O6RuSr3 (No. 148)
functional: r²SCAN
modulus of elasticity: 85 GPa

AgAsK2 (No. 63)
functional: HSE06
modulus of elasticity: 28.3 GPa
shear modulus: 11 GPa
B: 21 GPa
A^U: 1.48